First-principles data

Calculations on Te2Se in C2 (temperature: 300, bands: hse06, carriers: holes, doping: 19) with perturbation theory (r2SCAN) yield an electronic permittivity, as AMSET was given it of 15.9.

Calculations on DyYNi3P3O in P4/nmm with r2SCAN, with independent particles yield a film's extinction coefficient k at 193 nm of 1.36 and a film's refractive index n at 193 nm of 2.27.